## CsLiCdSe2 (I-4m2)
r²SCAN results
CBM effective mass: 0.22 m₀

## B1 BaTe, pressurized to 2 GPa
GGA-PBEsol results
directionally averaged hole effective mass (harmonic mean): 0.330 m₀